DFT results

gas-phase reaction Hf(CH3)2Cp2 + Si(OH)(CH3)(OSiH3)2 → Hf(OSi(CH3)(OSiH3)2)(CH3)2Cp + CpH, second reactant: a molecular model of a silanol beside a methyl; surface modeled: a low-k organosilicate by PW6B95-D3(BJ)//ωB97X-D3(BJ) (remark: not checked against measurements; part of the path wasn't followed, so the barrier may be higher) -> activation enthalpy at 298 K (from separated reactants, singlet path) 60.0 kJ/mol
V_O near the a-HfO₂/a-In₂O₃ interface, 0.5 Å into the amorphous In2O3 from interface 2, at a site bonded to 1 Hf + 2 In by r2SCAN (remark: one site in one model; shallow levels aren't counted; a nearby site is lower; a lower state of another sort isn't counted; a lower structure may be missing) -> stable charge across the gap of amorphous In2O3 2 e
hydrolytic cleavage of the germanium–tin bond of the GeSn model compound Ge(OH)₃-SnH₃ by H2O in an aqueous medium, 3 further explicit waters, in pure water, associative path by r2SCAN-D4/SMD//B3LYP-D4 (remark: this method missed its lab check; in ωB97M-V/SMD it lies below a neighboring minimum, so is no barrier from that side) -> Gibbs energy of the first transition state relative to the separated reactants (Ge-O forms and 2 H transfers, 25 °C) 66.6 kJ/mol
beta-Ga₂O₃ (C2/m), S replacing O, threefold (two octahedral Ga neighbors) O site, neutral, 1e20 defects/cm³, averaged over directions by r2SCAN + T-matrix and Boltzmann transport (remark: this method missed its lab check) -> lattice thermal conductivity at 200 K 28.3 W/(m K), lattice thermal conductivity at 400 K 12.7 W/(m K), lattice thermal conductivity at 600 K 8.30 W/(m K)
gaseous Zn(SiH3)2⁻, doublet, anion of: bis(silyl)zinc by ωB97X-D3(BJ) -> Zn-Si distance (center to ligand) 2.433 Å, Si-Zn-Si angle 132 degrees
monoclinic HfO₂ (P21/c), clamped to the polar phase's (001) plane at +3% biaxial strain, in its own lowest orientation by LDA (remark: not checked against measurements) -> calculated band gap 3.92 eV
a regular Si-O bond near the interface of HfO2/SiO2 on Si(001), 1.7 Å into the amorphous SiO2 from interface 1, the upper (001) face of Si against SiO2, total charge 0, reaction: among the atoms of Si-O + H2, a step that breaks Hf-H and H-H and forms O-H and Si-H by r2SCAN+rVV10 (remark: one path at one site in one model; not checked against measurements) -> energy of the initial state relative to the neutral site alone and H2 in the gas -0.35 eV, energy of the final state relative to the neutral site alone and H2 in the gas 1.66 eV
corundum (Al₂O₃), Os replacing Al, net spin 1 μB at charge -4 and 2 μB at charge -5, in a metastable form at charge -4 by r2SCAN + one-dimensional multiphonon theory with HSE06 coupling (remark: one charge is never the lowest (negative U); the same atoms are lower as another defect; an unsure charge correction; the repulsion is overstated; such values missed their lab check badly, and real capture can be far faster) -> direct multiphonon capture cross-section at 300 K (electron capture at charge -4) 6.9e-23 cm²
Si, N-C pair (Nᵢ–Cᵢ), in its lowest form at each charge by HSE06 -> lowest principal value of the elastic dipole (positive if it expands the crystal) (charge 0) -0.4 eV, middle principal value of the elastic dipole (positive if it expands the crystal) (charge 0) 6.5 eV, highest principal value of the elastic dipole (positive if it expands the crystal) (charge 0) 24.6 eV
cluster of 2 Al atoms on TiN(111) where the next N layer is replaced in full by NH, lowest form found, unreacted with the surface by r2SCAN+rVV10 (remark: this method missed its lab check; an idealized termination) -> binding energy per atom against isolated adatoms (positive if bound) -0.16 eV, energy to detach one atom as an isolated adatom -0.32 eV, energy per atom relative to the bulk metal 0.34 eV, binding energy per atom against free atoms (positive if bound) 3.40 eV
reaction SiCH3* → CH3* + Si* on Si-terminated MnP-type RhSi(011) (axes b < a < c) by RPBE//rev-vdW-DF2 (remark: not checked against measurements) -> reaction energy (each species adsorbed separately) -0.15 eV
reaction HCOOH* → HCO* + OH* on Ru(0001) precovered with 1.9 (EtCp) per nm², 1.59 nm² cell by harmonic transition-state theory on optB88-vdW//rev-vdW-DF2 (remark: the same calculation in rev-vdW-DF2 missed its lab check on clean surfaces' barriers) -> log10 of the forward rate constant in s⁻¹ (200 °C) 10.1, log10 of the forward rate constant in s⁻¹ (300 °C) 10.5, log10 of the forward rate constant in s⁻¹ (400 °C) 10.8
gas-phase reaction TiCp2Me2 + NH3 → TiCpMe2(NH2) + CpH by transition-state theory on PBE0-D3(BJ) (remark: not checked against measurements; the barrier from the reactants' complex may be much higher) -> log10 of the rate per molecule in s⁻¹ under 100 Pa of the co-reactant (200 °C) -10.9, log10 of the rate per molecule in s⁻¹ under 100 Pa of the co-reactant (300 °C) -8.5, log10 of the rate per molecule in s⁻¹ under 100 Pa of the co-reactant (400 °C) -6.7
ZnInGaO4 (R3m), Ta on Ga's site, ordered model, charge +2, no free-carrier scattering, 1e20 defects/cm³, 300 K, relaxation-time approximation by HSE06 (partly with r2SCAN force constants) + T-matrix and Boltzmann transport (remark: the same calculation in r2SCAN missed its lab check on dopants that give free carriers; the defect's scattering is probably a little low; the real, disordered material conducts heat much less well) -> phonon frequency (below which 50% of the heat is carried) 1.5 THz, phonon mean free path (below which 50% of the heat is carried) 210 nm
bare TiSi₂ (C54) (001), reaction Ru(acac)2(CO)2 → Ru(acac)(CO)2* + acac* (with further changes of bonds; Ru(acac)2(CO)2 = bis(acetylacetonato)dicarbonylruthenium), 1.57 nm² cell by r2SCAN+rVV10 (remark: not checked against measurements; other bonds change too; the slab has a lower form) -> reaction energy (from the separated reactants to the adsorbed products) -4.38 eV
aqueous conversion of [Ni(C2H4N4)(OH)(H2O)4]⁺ (octahedral, triplet, ligand bound by 1 ring N, protonated at ring N) to [Ni(C2H3N4)(H2O)5]⁺ (octahedral, triplet, ligand bound by 1 ring N), balanced by liquid water; ligand, in any protonation state: 3-amino-1,2,4-triazole by PBE0-D3(BJ)/SMD//B3LYP-D4 with no outer waters (remark: not checked against measurements) -> standard Gibbs energy change at 25 °C -2.2 kJ/mol